Computed values

Calculations on Pt₂Zn₃Al in #65 with r2SCAN meta-GGA yield an E_f of -0.57 eV atom⁻¹.
With r2SCAN meta-GGA, we obtain for MnGaRuO₆ in #102 an E_f of -1.64 eV atom⁻¹.
Calculations on GaCr2Se4 in Fd-3m with DFT (PBE) yield an E_f of -0.52 eV atom⁻¹.
With r2SCAN meta-GGA, we obtain for Si₂N₃H₃F₂ in #43 an E_f of -1.45 eV atom⁻¹.
With r²SCAN+rVV10, we obtain for Na₃LiRu₂O₆ in #12 an E_f of -1.62 eV atom⁻¹.
With DFT (PBEsol), we obtain for LuB2C2 in Pbam an E_f of -0.47 eV atom⁻¹.
Calculations on LiInO2 in I41/amd with PBE0 yield an E_f of -1.79 eV atom⁻¹.
With DFT (PBE), we obtain for Cs₂Hg₃Sn₂ in #199 an E_f of -0.21 eV atom⁻¹.
With r2SCAN meta-GGA, we obtain for Sc₃Os₃Cu₂Be in #12 an E_f of -0.35 eV atom⁻¹.
With r2SCAN meta-GGA, we obtain for A15 Ta₃Au in #223 an E_f of -0.06 eV atom⁻¹.
Calculations on LuCoRuSn in #216 with r2SCAN meta-GGA yield an E_f of -0.34 eV atom⁻¹.
With r2SCAN meta-GGA, we obtain for Sr₃P₄ in #43 an E_f of -1.15 eV atom⁻¹.
With r2SCAN meta-GGA, we obtain for Gd₃Sn in #221 an E_f of -0.54 eV atom⁻¹.
Calculations on BaZnAlF7 in I4mm with r²SCAN+rVV10 yield an E_f of -3.44 eV atom⁻¹.
Calculations on Fr₂NaAcCl₆ in #148 with HSE06 hybrid DFT yield an E_f of -2.29 eV atom⁻¹.
Calculations on HfONH in #62 with r²SCAN+D4 yield an E_f of -2.10 eV atom⁻¹.
With r2SCAN meta-GGA, we obtain for CaAu2O4 in I41/a an E_f of -1.24 eV atom⁻¹.
With r2SCAN meta-GGA, we obtain for stannite Cu₂MnSnS₄ in #121 an E_f of -0.60 eV atom⁻¹.
Calculations on KCuO in #63 with HSE06 hybrid DFT yield an E_f of -1.00 eV atom⁻¹.
With rev-vdW-DF2, we obtain for PtSnBr6 in P1 an E_f of -0.46 eV atom⁻¹.
With r²SCAN+U, we obtain for LiCdCoF₆ in #15 an E_f of -2.51 eV atom⁻¹.
Calculations on ZrOs2B in Pm-3m with r2SCAN meta-GGA yield an E_f of 0.15 eV atom⁻¹.
Calculations on ScMg2Ir2Ga3 in P-6m2 with DFT (PBE) yield an E_f of -0.53 eV atom⁻¹.
With r2SCAN meta-GGA, we obtain for TlAlTe₂ in #140 an E_f of -0.57 eV atom⁻¹.
With DFT (PBE), we obtain for NaCoAs in P4/nmm an E_f of -0.33 eV atom⁻¹.
Calculations on Sr₂Cu₃O₄I₂ in #139 with r²SCAN+rVV10 yield an E_f of -1.54 eV atom⁻¹.
With r2SCAN meta-GGA, we obtain for ScAuZn in #63 an E_f of -0.67 eV atom⁻¹.
Calculations on NaSnAs in P63mc with r2SCAN meta-GGA yield an E_f of -0.40 eV atom⁻¹.
Calculations on RuReO₄ in #109 with r2SCAN meta-GGA yield an E_f of -1.39 eV atom⁻¹.
Calculations on NaCrTc₂O₆ in #8 with r²SCAN+U yield an E_f of -1.90 eV atom⁻¹.
With r²SCAN+U, we obtain for K₂MnV₂O₇ in #113 an E_f of -2.39 eV atom⁻¹.
Calculations on La₂OsIr₃Si₄ in #21 with DFT (PBE) yield an E_f of -0.96 eV atom⁻¹.